Calculations on Ga3Al2As2Sb3 [I-4m2] with HLE17 yield a calculated minimum vertical band gap of 0.452 eV.
Calculations on a (0 1 0)-oriented surface of Cs₂PdTe₂ (cesium palladium telluride) [No. 71] (12.3 Å film) with HSEsol+SOC yield a calculated electronic band gap of 0.56 eV.
With DFT-r2SCAN, we obtain for La₃Pt₂NiZnSn₂ [No. 38] a unit-cell parameter a of 4.139 angstrom, a lattice parameter b of 13.07 angstrom, a cell length c of 7.529 angstrom, a ρ of 9.523 g/cc, a mean nearest-neighbor separation of 2.869 angstrom and a shortest interatomic distance of 2.692 angstrom.
With DFT-PBEsol, we obtain for a (1 0 0)-oriented surface of YSc₂N₃ (yttrium scandium nitride) [No. 129] (6.5 Å film) a surface energy of 2.32 J/m².
With DFT-r2SCAN, we obtain for AgCdHgBSe₄ [No. 82] a ρ of 6.458 g/cc, a mean nearest-neighbor separation of 2.301 angstrom, a unit-cell parameter a of 5.805 angstrom, an average nearest-neighbor distance around Hg (CN = 4) of 2.739 angstrom and an average nearest-neighbor distance around Cd (CN = 4) of 2.652 angstrom.
With DFT-r2SCAN, we obtain for neutral Ni_Al (10-fold site) in Mg-Ni-Al compound MgNi₄Al₈ [No. 12] (26-atom cell, from the pure elements) a defect formation enthalpy ΔH_f of -0.25 eV.
With r2SCAN+D3(BJ), we obtain for WMoS₂Se₂ [No. 10] a directionally averaged hole effective mass (harmonic mean) of 0.839 m₀.
Calculations on a (0 0 1)-oriented surface of TiTaSb (titanium tantalum antimonide) [No. 139] (7.1 Å film) with vdW-DF-cx (remark: doubtful: it includes the strain energy of another functional's geometry) yield a surface energy of 1.00 J/m².
Calculations on Nb_Zr (site 2 of 2) in Hf₂Zr₃CrN₆ (hafnium zirconium chromium nitride) [No. 164] (1 in 9) with PBEsol+DMFT yield a highest long-lived on-site d-electron moment in the paramagnetic (PM) phase of 1.996 μ_B and a max. instantaneous d moment of 2.480 μ_B.
With DFT-PBEsol, we obtain for Li₉SbAs₂ [No. 71] a volume of 15.1 Å³/atom.
With DFT-PBEsol, we obtain for the Ca-Ni compound Ca₂Ni [No. 62] a D(E) averaged from about 0.4 eV below to about 0.4 eV above E_F of 0.796 states/eV per atom.
Calculations on ZrTa7Al4C4 [Cm] with DFT-r2SCAN yield a D(E) averaged from about 0.4 eV below to about 0.4 eV above E_F of 0.301 states/eV per atom and a formation energy referenced to the P63/mmc phases of Ta₂AlC and Zr₂AlC of -5.251 meV/atom.